Within r²SCAN+rVV10, the reaction Si-O + HF → Si-F + H-O of one molecule with one Si-O bond in amorphous SiO2 with one OH group to six Si (modelled as Si36O75H6) (at one 1.61 Å bond picked for a low transition state, with the attacked Si bonded to 4 O, and the leaving O to 2 Si at an angle of 130° to the bond) (remark: the glass is a bond-switching model) is found to have a zero-point vibrational energy correction for the pre-reactive complex with respect to the separated molecule and glass of 0.07 eV.
Within HSE06 + Boltzmann transport with a constant mean free path, ScNiSn (space group #62) (after r2SCAN structural relaxation, unit cell with b < a < c) (remark: the same calculation in r2SCAN missed its lab check; so anisotropic that a polycrystal's value can lie far from the mean) is found to have an apparent carrier density 1/(e·abs(⟨R<sub>H</sub>⟩)) at 295 K of 1.71 ×10²² cm⁻³ and a Hall mobility per nanometre of carrier mean free path (T = 295 K) of 2.06 cm²/Vs.